Simulation summary

A neutral Zn-site vacancy (next to 4 S) in Cd₂Zn₃S₄Se [No. 160] (40-atom cell) was studied in PBE, where its mean outward shift of the defect site's first shell of neighbours equals 0.073 Å and its largest shift of a host atom equals 0.103 Å.